Computed values

- V<sub>12</sub>Al<sub>3</sub>C<sub>8</sub> (space group P6<sub>3</sub>/mcm), O interstitial (O<sub>i</sub>): r2SCAN binding energy of a single interstitial O atom 3.32 eV, excess volume of the cell with one added O atom over the pristine cell 4.6 Å³, change in total magnetization of the cell upon insertion of one O atom 0.00 μ_B
- Ti<sub>3</sub>SiN (space group Cmcm), O interstitial (O<sub>i</sub>): r2SCAN binding energy of a single interstitial O atom 3.07 eV, excess volume of the cell with one added O atom over the pristine cell 7.5 Å³, change in total magnetization of the cell upon insertion of one O atom 0.00 μ_B
- LaPd<sub>2</sub>Pt<sub>3</sub> (space group P6/mmm), O interstitial (O<sub>i</sub>): r2SCAN binding energy of a single interstitial O atom 1.32 eV, excess volume of the cell with one added O atom over the pristine cell 5.3 Å³, change in total magnetization of the cell upon insertion of one O atom 0.00 μ_B
- MoPt<sub>3</sub>Si<sub>4</sub> (space group Pnma), O interstitial (O<sub>i</sub>): r2SCAN binding energy of a single interstitial O atom 0.78 eV, excess volume of the cell with one added O atom over the pristine cell 11.0 Å³, change in total magnetization of the cell upon insertion of one O atom 0.00 μ_B
- TaMoC (space group C2/m), interstitial O: r2SCAN binding energy of a single interstitial O atom 1.96 eV, excess volume of the cell with one added O atom over the pristine cell 8.7 Å³, change in total magnetization of the cell upon insertion of one O atom 0.00 μ_B
- ordered Ta<sub>0.4</sub>Nb<sub>0.6</sub> (space group Fmmm), O interstitial (O<sub>i</sub>): r2SCAN binding energy of a single interstitial O atom 4.43 eV, excess volume of the cell with one added O atom over the pristine cell 7.3 Å³, change in total magnetization of the cell upon insertion of one O atom 0.00 μ_B
- Ni31Si12 (space group P321), interstitial O: PBEsol binding energy of a single interstitial O atom 0.09 eV, excess volume of the cell with one added O atom over the pristine cell 8.9 Å³, change in total magnetization of the cell upon insertion of one O atom 0.00 μ_B
- Zr<sub>7</sub>N<sub>8</sub> (space group P-1), O interstitial (O<sub>i</sub>): r2SCAN binding energy of a single interstitial O atom 0.88 eV, excess volume of the cell with one added O atom over the pristine cell 10.0 Å³, change in total magnetization of the cell upon insertion of one O atom 0.00 μ_B